Computed values

* WMoHf2O10 [Cm, monoclinic]: PBE (remark: doubtful: it includes the strain energy of another functional's geometry) energy of mixing ΔE_mix (reference states: HfMoO5 and HfWO5, both in space group Pm) 1.390 meV per atom